Q: What does G0W0 from HSE06 (with r2SCAN's spin-orbit coupling added) give for BaCdO2 in Cmcm (start: HSE06)?
A: The lowest direct HSE06+G0W0 bandgap with SOC is 3.42 eV and the smallest vertical gap relative to the band gap E_g, both from HSE06-based G₀W₀ with spin-orbit effects included is 0.31 eV.

Q: What does DD-r2SCANH with spin-orbit coupling give for tellurium(IV) oxide in P212121, orthorhombic?
A: The DD-r²SCANH direct–fundamental gap difference E_g,dir − E_g is 0.07 eV.